Formula, Space group, Theory, Result
C2 Cr2 La2 N1, C2/m, r²SCAN with spin–orbit coupling, orbital magnetic moment of chromium with spins along [0.72 0 1] -0.012 μ_B; orbital moment μL of Cr for b-axis magnetisation -0.022 μ_B
Br6 Cd1 Pa1, C2/m, r²SCAN+rVV10, me* 1.90 m_0
Cs1 F6 Hf1 Li1, P-31c, DFT (r2SCAN), conduction-band density-of-states effective mass 0.60 m_0; effective density of states in the conduction band at room temperature 1.2e+19 cm⁻³; splitting between the lowest and second-lowest conduction bands 0.47 eV; hole mass 4.4 m_0; density of states effective mass of holes 3.6 m_0; effective density of states in the valence band at room temperature 1.7e+20 cm⁻³
Al10 Ba3 O20 Pt1, C2/m, hybrid DFT (HSE06), calculated smallest valence-to-conduction band separation at the same k-point 4.66 eV; calculated Eg^SOC 4.65 eV; calculated SOC-corrected minimum direct gap 4.68 eV
Br2 Ce2 O17 Te7, P2/c, DFT (r2SCAN), hole mass along the b-axis 0.75 m_0; hole effective mass along a 2.7 m_0
Cl6 Mg1 Na1 Tm1, P-31c, r²SCAN+rVV10 shifted to the HSE06 gap, long-wavelength refractive index 1.70; high-frequency dielectric constant 2.89; real part of the complex refractive index at 589 nm 1.72; long-wavelength Δn 0.020; double refraction for 589 nm light 0.021; Vd 46
Ti3Nb3Al2, Pmmm, DFT (r2SCAN), intensity reflection coefficient at 450 nm 54 %; intensity reflection coefficient at 550 nm 60 %; intensity reflection coefficient at 633 nm 60 %; intensity reflection coefficient at 650 nm 60 %
Ca4 Ge1 N4, P2_1/c, hybrid DFT (HSE06), calculated bandgap 2.46 eV
C15H8Cl5NO, P-1, r²SCAN+rVV10, me* 6.00 m_0
BaAu7Ge2, Cmmm, DFT (r2SCAN), imaginary part of the interband dielectric function at 3 eV 11; imaginary part of the interband dielectric function at 5 eV 4.6
HfTiN, P3m1, DFT (r2SCAN), modulus of rigidity 84.7 GPa; Young modulus 219 GPa; Poisson's ratio ν 0.29; crystallographic density Dx 9.52 g/cm^3; inverse volume compressibility 174 GPa; universal elastic anisotropy index 3.5
Ba4GeP, I41/amd, DFT (r2SCAN), average QTAIM charge of Ba 1.12 e; average QTAIM charge of Ge -2.39 e; average QTAIM charge of P -2.08 e